First-principles data

When zircon thorium germanate is calculated with r2SCAN, the total magnetic moment per atom is 0.00 μ_B/atom.
When Ag4(SO4)Se (P213, #198) is calculated with r2SCAN, the total magnetic moment per atom is 0.00 μ_B/atom.
When Zr3SiO8 (I-42m, #121) is calculated with r²SCAN+rVV10, the total magnetic moment per atom is 0.00 μ_B/atom.
We ran HSE06 on Na2ZnBr4 (Pnma, #62) and found that its total magnetic moment per atom is 0.00 μ_B/atom.
When Hf4PdAg (P4/mmm, #123) is calculated with r2SCAN, the total magnetic moment per atom is 0.00 μ_B/atom.
We ran HSE06 on scandium molybdate (Sc2Mo3O12) (Pbcn, #60) and found that its total magnetic moment per atom is 0.00 μ_B/atom.
We ran r2SCAN on Ag2MnSiSe4 (Pc, #7) and found that its total magnetic moment per atom is 0.00 μ_B/atom.
We ran r2SCAN on MgZn2(AsO4)2 (P21/c) and found that its total magnetic moment per atom is 0.00 μ_B/atom.